| Formula | Symmetry | System | Theory | Remark | Result |
|---|---|---|---|---|---|
| tetragonal magnesium lanthanum silicide (Mg$_{4}$LaSi$_{3}$) | P4/mmm, tetragonal | - | HSE06 | - | calculated band-gap energy 0.0 eV |
| monoclinic Rb$_{2}$ZrCl$_{2}$I$_{4}$ | C2/m, monoclinic | (001) in-plane biaxial strain of +0.5% | r2SCAN | without LO-TO splitting | highest phonon wavenumber at q = 0 (without LO–TO splitting) 307 1/cm |
| tetragonal LuCoBN | P4/nmm, tetragonal | at the lattice parameters of YCoBN | HSE06 | - | calculated band-gap energy 0.0 eV |
| cubic Hf-Ti-W compound HfTiW$_{4}$ | F$\bar{4}$3m, cubic | - | SCAN | doubtful: it includes the strain energy of another functional's geometry | enthalpy of formation -0.1 eV per atom |
| cubic hafnium iridium bismuth antimonide (Hf$_{4}$Ir$_{4}$BiSb$_{3}$) | P$\bar{4}$3m, cubic | - | r2SCANh | - | calculated band-gap energy 1.4 eV |
| monoclinic SOCl$_{2}$ | P2$_{1}$/m, monoclinic | 4 GPa | r2SCAN+D3(BJ) | - | a 3.884 Å; lattice parameter b 9.712 Å; length of lattice vector c 4.120 Å; ρ$_{calc}$ 2.551 g/cc; mean nearest-neighbor separation 1.771 Å; d$_{min}$(Cl–first shell) 2.104 Å |
| tetragonal barium indium oxide (Ba$_{3}$In$_{2}$O$_{6}$) | I4/mmm, tetragonal | (110) in-plane biaxial strain of +1% | MACE-MPA-0 (machine-learned potential) | - | energy relative to the unstrained structure 1.900 meV atom⁻¹; average of the two in-plane principal stresses (tension taken as positive) 1.650 GPa |
| tetragonal Sc-Ni-Al compound Sc$_{2}$NiAl | P4/mmm, tetragonal | - | PET-OMat-S (machine-learned potential) | without LO-TO splitting | highest phonon wavenumber at q = 0 (without LO–TO splitting) 269 1/cm |
| tetragonal Sr-Mg-Ti-Pt compound SrMgTiPt$_{2}$ | I$\bar{4}$m2, tetragonal | - | BEEF-vdW | - | enthalpy of formation -0.7 eV per atom |
| cubic tin indium oxide (Sn$_{3}$InO) | Pm$\bar{3}$m, cubic | (001) in-plane biaxial strain of +1% | SevenNet-l3i5 (machine-learned potential) | - | atomic volume 23 Å3/atom |
| tetragonal hafnium germanide (Hf$_{2}$Ge) | I4/mcm, tetragonal | (001) in-plane biaxial strain of -1% | r2SCAN+SOC | - | electronic density of states near the Fermi level (within about 0.2 eV) 0.354 states/eV per atom; energy relative to the unstrained structure 3.847 meV atom⁻¹; average of the two in-plane principal stresses (tension taken as positive) -3.235 GPa |
| rhombohedral strontium lanthanum tantalum oxide (Sr$_{2}$LaTaO$_{6}$) | R$\bar{3}$, rhombohedral | at the lattice parameters of Ca$_{2}$LaTaO$_{6}$ | HSE06 | - | mean nearest-neighbor separation 2.100 Å; average distance from the Sr site to its 6 nearest neighbors 2.599 Å |